Calculated properties

Compound & Space group & System & Theory & Result \\
\hline
LiBSe$_{2}$ & No. 122 & at 3 GPa & r2SCAN & calculated min. direct gap 2.223 eV \\
NaMgLaAg & F-43m & - & r2SCAN+rVV10 & ΔH$_{f}$ 0.03 eV per atom \\
NbWMo4 & P3m1 & - & r2SCAN & density of states within about 0.2 eV of the Fermi energy 0.457 states/eV per atom; Drude ħω_p (rms average over x, y and z) 7.675 eV; bare in-plane plasma frequency ω$_{p}$,ab 7.663 eV; Drude ħω_p (c-axis component) 7.697 eV; ⟨ρλ⟩ (orientational average) 7.649 10⁻¹⁶ Ω m²; in-plane ρ$_{0}$ × λ (⊥ c) 7.779 10⁻¹⁶ Ω m² \\
rock-salt lead telluride & No. 225 & +2.25% uniaxial strain along [110], other dimensions held & r2SCAN & elastic strain energy 3.957 meV atom⁻¹; stress along the uniaxial loading direction (positive for tension) 1.583 GPa \\
W2TiMoSi4 & Pm & - & r2SCAN & density of states within about 0.2 eV of the Fermi energy 0.469 states/eV per atom \\
KCs$_{2}$P & No. 225 & - & HSE06 & calculated min. direct gap 1.643 eV; directionally averaged hole effective mass (harmonic mean) 0.989 m_0 \\
cubic zirconium nitride & - & -2.4% biaxial strain in the (111) plane & AM05 & lowest optical phonon frequency at Γ (imaginary shown as negative) 520.1 cm^-1 \\
NbWSi$_{2}$C$_{4}$ & No. 156 & - & r2SCAN & density of states within about 0.2 eV of the Fermi energy 0.326 states/eV per atom \\